Computed values

[PBEsol on HSE06 geometries] GaN, O in an interstitial position (O_i), charge -1, spin 1/2, about Cs symmetry, nucleus: Ga with 4 N at 1.83 to 1.97 Å, 1.83 Å from the atom with the most spin (remark: this charge is never the stable one; the isotropic part lacks core polarization): ⁶⁹Ga isotropic hyperfine coupling = -73.6 MHz, axial hyperfine coupling constant b of ⁶⁹Ga (with A∥ = a + 2b) = 3.57 MHz
[r2SCAN on HSE06 geometries] β-Ga2O3, C substitutional on O (C_O), charge +3, spin 1/2, on the O site with 3 Ga at a mean 1.91 Å, about C1 symmetry, nucleus: Ga with 3 O at 1.81 to 1.86 Å and 1 C at 2.01 Å, 2.01 Å from the atom with the most spin (remark: this charge is never the stable one; the isotropic part lacks core polarization; in a test radical the isotropic part was over 25% off the all-electron value): ⁶⁹Ga isotropic hyperfine coupling = 32.3 MHz, axial hyperfine coupling constant b of ⁶⁹Ga (with A∥ = a + 2b) = 15.4 MHz